DFT results

LaBiZnO4 (space group P2_1/c, no. 14), without spin polarization | r2SCAN+rVV10 | calculated energy band gap: 3.26 eV
Cd3P2 (space group R-3, no. 148) | HSE06 | calculated smallest direct gap: 0.38 eV [experiment: Cd3P2 (tetragonal, P42/nmc): band gap = 0.55 eV (low (cryogenic) temperature)]
Ba3CS (space group P4/nmm, no. 129) | r2SCAN (remark: the magnetic order is undecided) | total magnetic moment per atom: 0.01 Bohr magnetons per atom
Sr3Zr2O7 (space group I4/mmm, no. 139) | HSE06 | calculated smallest direct gap: 5.03 eV
Sc2SnTe5 (space group P-1, no. 2) | r2SCAN+rVV10 | formation energy: -0.95 eV per atom
Ba3P2F4 (space group P2/c, no. 13) | r2SCAN | crystal density: 4.33 g/cm³ | E_hull (compound itself excluded from the hull): 24 meV atom⁻¹ | atomisation energy per atom: 4.92 eV per atom
PbSnSe3 (space group Pnma) | r2SCAN+rVV10 | formation energy: -0.42 eV per atom
TiGeRuO6 (space group Pmn21) | r2SCAN | calculated smallest direct gap: 0.45 eV